Computed values

[HSE06 ΔSCF on r2SCAN+rVV10 geometries] hydroxylated monoclinic HfO2(-111), with 2.3 terminal OH and 2.3 bridging OH per nm², surface Hf atom (bonded to 7 O; 1.6 Å below the adsorbate-free surface's top heavy atom) beside intact adsorbed NMe3, coverage 0.76 per nm² (remark: its lab check passed, but had no case like this; its calibration, in a metal, may not carry over; less sure for a transition metal in a compound): hafnium 4f7/2 ionisation energy referred to the adsorbate-free surface's vacuum level after calibration against a single measured line = 21.63 eV